Task: estimate the HSE06+D3 result for Au<sub>2</sub>SSe<sub>2</sub>Sn [Cmc2<sub>1</sub>, #36].
Answer: mean atomic volume 24.4 Å³/atom